DFT results

| formula | symmetry | case | measured | functional | remark | result |
|---|---|---|---|---|---|---|
| B4N3P | Cm, no. 8 | [010]–[100] shear strain: +2.4% | - | PBEsol | - | harmonic average of the effective mass of holes over crystal directions 0.340 m₀; elastic strain energy 2.999 meV per atom; shear component of the stress tensor 5.505 GPa |
| TiO2 | Fd-3m, no. 227 | pressurized to 1.5 GPa | TiO2 (anatase, I41/amd) at ambient pressure: hole mass 0.8 m_e (298 K) | WC | doubtful | harmonic average of the effective mass of holes over crystal directions 1.286 m₀ |
| Li2AsPS6 | Cm | +3% biaxial strain in the (100) plane, other dimensions held | - | PBE | - | harmonic average of the effective mass of holes over crystal directions 1.087 m₀; elastic strain energy 2.760 meV per atom; half-trace of the in-plane stress tensor (compression negative) 0.589 GPa |
| Cs2RbI3 | I4/mmm, no. 139 | - | - | PBEsol | - | harmonic average of the effective mass of holes over crystal directions 1.151 m₀; Hill-averaged shear modulus GH 4.64 GPa; isotropic Young's modulus in the Voigt–Reuss–Hill (VRH) scheme 12.10 GPa; elastic stiffness coefficient c11 16.38 GPa; elastic stiffness coefficient c12 11.80 GPa |
| ZnGaAlO4 | R3m, no. 160 | - | - | LDA | doubtful | harmonic average of the effective mass of holes over crystal directions 1.199 m₀ |
| Al2PAs | R3m | - | - | LDA | - | harmonic average of the effective mass of holes over crystal directions 0.272 m₀ |
| In2AlN3 | C2/m, no. 12 | - | - | PBE | - | harmonic average of the effective mass of holes over crystal directions 0.465 m₀ |
| Ag3PS3 | R3c, no. 161 | using the Ag3AsS3 cell parameters | - | PBE | - | harmonic average of the effective mass of holes over crystal directions 0.712 m₀ |
| MnS | Cmc2_1, no. 36 | - | - | PBE | doubtful | harmonic average of the effective mass of holes over crystal directions 1.153 m₀ |
| Ga3Al3NAs5 | Pmm2, no. 25 | ε_biax = +0.8% in the (001) plane | - | optB88-vdW | - | harmonic average of the effective mass of holes over crystal directions 0.141 m₀ |
| KYO2 | R-3m, no. 166 | using the KBiO2 cell parameters | - | PBE | doubtful | harmonic average of the effective mass of holes over crystal directions 1.068 m₀ |
| Ga4Se3S | P3m1, no. 156 | - | - | LDA | - | harmonic average of the effective mass of holes over crystal directions 0.264 m₀ |